Simulation summary

Langmuir-Hinshelwood step hfac* + NH3* → Hhfac* + NH2* on Ru(0001), Hhfac: hexafluoroacetylacetone (enol), hfac: hexafluoroacetylacetonate | harmonic transition-state theory on rev-vdW-DF2 (remark: this method missed its lab check on barriers; a lower minimum lies just before the saddle) | log10 of the forward rate coefficient in s⁻¹ per surface site at 200 °C, for unit coverages of the reactants 3.5 | log10 of the forward rate coefficient in s⁻¹ per surface site at 300 °C, for unit coverages of the reactants 5.0 | log10 of the forward rate coefficient in s⁻¹ per surface site at 400 °C, for unit coverages of the reactants 6.0
reaction Si(CH3)2(N(C(CH3)(NCH(CH3)2))(CH(CH3)2))* → Si(CH3)(N(C(CH3)(NCH(CH3)2))(CH(CH3)2))* + CH3* on Cu(111) | harmonic transition-state theory on optB88-vdW//rev-vdW-DF2 (remark: the same calculation in rev-vdW-DF2 missed its lab check on barriers; a lower path, on which other bonds change too, may exist; the barrier may be too low, as DFT didn't follow the whole path) | log10(k_f/s⁻¹) at 200 °C -3.4 | log10(k_f/s⁻¹) at 300 °C -0.5 | log10(k_f/s⁻¹) at 400 °C 1.5 | log10 of the reverse rate coefficient in s⁻¹ per surface site at 300 °C, for unit coverages of the reacting species 5.7